{"formula": "Cu3PSe4", "sg": "Pmn21", "case": "(100) surface, ending in CuPSe2 over Cu2Se2", "xc": "r2SCAN", "vacuum work function [eV]": 5.5}